Simulation summary

amorphous In-Ga-Zn oxide (In:Ga:Zn = 1:3:6), O atom (bonded to 2 Ga and 1 Zn; 3.42 Å from the defect) at an O vacancy with one H 3.7 Å away (charge -1; as H on metal; the missing O was bonded to 1 Ga and 3 Zn; the metals nearest to the vacant site are Ga at 1.3 Å, Ga at 1.7 Å, Zn at 2.3 Å, Zn at 3.3 Å and Zn at 3.4 Å) by DFT-r2SCAN (remark: not checked against measurements; a learned potential made the glass; metals trap two of the electrons, and in HSE06 such forms are almost never as stable as charge +1; without the cell's charged background, about 0.2 eV higher per unit of positive charge; with the core hole its sign may differ) → initial-state contribution to the O 1s binding energy shift from the average over O atoms in the defect-free film 0.21 eV, initial-state ΔBE(O 1s) vs. the same atom without the defect 0.03 eV
near-interfacial H_i defect in the SiO2-on-4H-SiC(11-20) structure, 2.2 Å inside a-SiO2 from interface 1, O coordination number 1 (q = +1) and 1 (q = -1) by TASK (remark: one site in one model; includes a wider rearrangement of the stack; the defect moves or rebonds away from this site; the H stays a proton, with its electrons on the stack's own atoms; its depth differs with its charge; the same calculation in HSE06 missed its lab check) → effective correlation energy U for defect charge q = 0 -2.53 eV